DFT results

WPt4Cu3 (I4/mmm) | EAM (force field) (remark: without LO-TO splitting) | highest optical phonon frequency at Γ: 216 cm^-1
MnCu2 (P21/m) | DFT (r2SCAN) | near-Fermi-level density of states (DOS, window half-width ≈ 0.4 eV): 0.364 states/eV per atom | maximum site-projected spin moment: 3.679 Bohr magnetons
InGa4P4Sb (Imm2), -2% isotropic strain within the (001) plane | DFT (PBEsol) | cell volume per atom: 22.0 Å^3/atom
CaNiOS (Cmc21) | hybrid DFT (HSE06) | calculated band-gap energy: 0.00 eV
Ag8Ni (I4/mmm), +1.5% biaxial strain in the (001) plane | HSE12 | near-Fermi-level density of states (DOS, window half-width ≈ 0.2 eV): 0.225 states/eV per atom | E_strain: 1.189 meV per atom | average in-plane stress (σ_xx + σ_yy)/2 (tensile > 0): 0.780 GPa
Cd2BeS2Se (Imm2) | DFT (PBEsol) (remark: without LO-TO splitting) | highest optical phonon frequency at Γ: 550 cm^-1
Mn3CuPtNi7 (Pmmm) | DFT (r2SCAN) | net spin moment: 1.31 μB/atom
Mg3HgTeSe3 (Imm2) | DFT (PBEsol) | harmonic mean of the directional hole effective masses: 0.298 m_e | energy per atom referenced to the R3m atomic arrangement: 2.757 meV per atom
Rb3TaSeTe3 (R3m) | hybrid DFT (HSE06) | electron effective mass m*: 0.96 m_e
Au3In4 (C2/m) | SevenNet-0 (machine-learned potential) | bulk modulus K: 55 GPa
Ge6SnSi3C6 (Pm), +2% isotropic strain within the (001) plane | TASK | electron effective mass m*: 0.25 m_e
Ni4AgSe8 (F-43m) | DFT (PBEsol) | volumetric mass density: 6.339 g/cm^3 | nearest-neighbor distance averaged over all atoms: 2.382 Å | cell length a: 10.07 Å | average Ag-site bond length (4 nearest neighbors): 2.480 Å